DFT results

Calculations on PtPb₂ (space group Fm3̄m) with r²SCAN yield a volume per atom of 25.7 Å³ per atom.
Calculations on KTmO2 (space group R-3m) with r²SCAN yield a volume per atom of 15.3 Å³ per atom.
Calculations on ordered Mg₀.₂₅Cd₀.₂₅Zn₀.₅S (space group Pc) with r2SCANh yield a volume per atom of 21.7 Å³ per atom.
With r2SCAN+U, we obtain for Ba₃FeNb₂O₉ (space group P3̄m1) a volume per atom of 13.9 Å³ per atom.
With r²SCAN, we obtain for MgCd3S4 (space group P-43m) a volume per atom of 24.7 Å³ per atom.
Calculations on Ag₂HgSiTe₄ (space group I4̄2m) with r2SCAN+rVV10 yield a volume per atom of 31.0 Å³ per atom.
Calculations on Mn₂CrO₄ (space group C2/c) with r²SCAN yield a volume per atom of 10.8 Å³ per atom.
With r²SCAN, we obtain for Sc₆OsO₁₂ (space group R3̄) a volume per atom of 11.3 Å³ per atom.
With HSE06+D3, we obtain for CaBi2O4 (space group C2/m) a volume per atom of 16.4 Å³ per atom.
With r2SCAN+rVV10, we obtain for ordered Ga₀.₂Al₀.₈Sb (space group Imm2) a volume per atom of 29.0 Å³ per atom.
With r2SCAN+rVV10, we obtain for MgZn4Te5 (space group P3m1) a volume per atom of 29.1 Å³ per atom.
Calculations on Mg₂ZnS₃ (space group Cc) with r²SCAN yield a volume per atom of 21.6 Å³ per atom.
With r²SCAN, we obtain for ThRe₂Al₁₀ (space group Cmcm) a volume per atom of 16.8 Å³ per atom.
With r2SCAN+rVV10, we obtain for ordered Mg₀.₁₂₅Cd₀.₈₇₅Se (space group F4̄3m) a volume per atom of 28.1 Å³ per atom.
Calculations on Hf₂AuSb₃ (space group P4̄m2) with r²SCAN yield a volume per atom of 22.7 Å³ per atom.
With r²SCAN, we obtain for HfGe₂O₆ (space group C2/c) (no spin) a volume per atom of 14.0 Å³ per atom.